Simulation summary

crystal  case  method  remark  result
CHCCCHCHC on the (211) surface of iridium precovered with 5.5 oxygen atoms per nm²  surface cell area 1.09 nm²  optB88-vdW//rev-vdW-DF2  the same calculation in rev-vdW-DF2 missed its lab check on clean surfaces  formation energy (against CH4(g) and H2(g)) 7.09 eV; change in adsorption energy from the clean surface (positive if weaker) 1.22 eV
CH3CHC on the silicon-terminated PtSi(011) surface, Miller index referred to axes b < a < c  -  r²SCAN+rVV10//rev-vdW-DF2  the same calculation in rev-vdW-DF2 missed its lab check; the surface itself rearranges  formation energy (against CH4(g) and H2(g)) 3.68 eV
CFO_ads on molybdenum (110)  -  rev-vdW-DF2  this method missed its lab check  formation energy (against H2O(g), CH4(g), HF(g) and H2(g)) 0.79 eV
atomic N on Ru(10-11)  -  rev-vdW-DF2  this method missed its lab check  formation energy (against NH3(g) and H2(g)) -0.34 eV
BO on the Al-terminated (001) surface of θ-phase CuAl2  -  r²SCAN+rVV10//rev-vdW-DF2  the same calculation in rev-vdW-DF2 missed its lab check  formation energy (against BH3(g), H2O(g) and H2(g)) -1.73 eV
CH3N(CH)CH2CN(CH3)CH3_ads on nickel (111)  -  r²SCAN+rVV10//rev-vdW-DF2  the same calculation in rev-vdW-DF2 missed its lab check  formation energy (against CH4(g), NH3(g) and H2(g)) 6.47 eV
CH3CCH2(ads) on the mixed Si–Ti termination of C54-TiSi2(131) (unit cell edges a < b < c)  -  RPBE//rev-vdW-DF2  the same calculation in rev-vdW-DF2 missed its lab check  formation energy (against CH4(g) and H2(g)) 3.19 eV
substitutional H on an O site in amorphous indium zinc oxide (In/Zn = 1/2)  site mean, EF set to the CBM, μ values = ½E(O2) and ½E(H2)  DFT-HSE06  a learned potential made the glass; not checked against measurements  formation energy (charge +1) 2.56 eV
O interstitial in an amorphous In-Zn mixed oxide (In:Zn = 1:3 by moles of metal)  at a site where it rests at charge 0 as a peroxide ion, with O bonded to Zn at 1.94 Å, Zn at 2.09 Å, In at 2.42 Å, and O bonded to Zn at 2.01 Å, In at 2.16 Å, Zn at 2.50 Å, Fermi level at the conduction band minimum, against ½O2  HISS  a learned potential made the glass; not checked against measurements, and a related check on crystals missed; one site in one model  formation energy (charge 0) 0.79 eV; formation energy (charge -2) -0.77 eV
Hf(HN(CH3)2)(NH2)Cp adsorbed on Hf/N-terminated HfN(100)  -  rev-vdW-DF2  this method missed its lab check; the program warned about an electronic state  formation energy (against Hf(s), CH4(g), NH3(g) and H2(g)) 4.30 eV
H_i in low-density a-InGaZnO4 (ρ = 5.53 g/cm³)  mean of 5 sites, hydroxyl O bonded to 2 In + 1 Zn, EF = E_CBM, relative to ½H2  DFT-HSE06  a learned potential made the glass; not checked against measurements  formation energy (charge +1) -0.58 eV
Cl on O's site in amorphous In-Zn oxide (In:Zn = 2:1)  mean over sites, Fermi level at the conduction band minimum, against ½Cl2 and ½O2  HISS  a learned potential made the glass; not checked against measurements; the sites that gave a value needn't be typical; some sites trap no further electrons; some of its traps are shallow in r2SCAN, and may ionise in a larger cell  formation energy (charge -1) 2.81 eV